Computed values

- Co at the bcc Nb Σ5 (210)[001] symmetric tilt GB, interstitial site of lowest energy, 1 impurity atom per 0.98 nm²: r²SCAN (remark: this method missed its lab check; the two sides sheared, so it depends on the coverage) ΔE_seg (bulk Nb substitutional reference, negative = exothermic segregation) -0.62 eV